{"compound": "OH-terminated α-cristobalite SiO2(101) with 4.9 single Si-OH groups per nm²", "system": "band of the antisymmetric Mo-Cl stretch of Cl bonded to Mo (one mode per cell) at the reacting site before the step O-MoCl4* + BEt3 → O-MoEtCl3* + BEt2Cl (earlier: MoCl5 binds at O-H and loses Cl as HCl), 1.6 nm² cell", "method": "DFT (PBEsol)", "remark": "not checked against measurements; less sure, as it couples to atoms that were held", "infrared intensity per cell for polarization perpendicular to the surface [km/mol]": 0.7}